[DFT-r2SCAN] Ba8Ag2Ga (#12): net magnetization = 0.005 T, Fermi-level spin polarization = -3 %
[r2SCAN+rVV10 shifted to the HSE06 gap] C5H9NO5Rh (#2): energy at which direct absorption first reaches 1 per micrometre = 3.95 eV, calculated onset–gap separation (E_onset − E_gap) = 0.02 eV, energy at which direct absorption first reaches 10 per micrometre = 5.35 eV, direct-transition absorption coefficient α(589 nm) = 0.00 per μm, photovoltaic efficiency limit of a 0.5 μm film from direct optical transitions = 0.0 %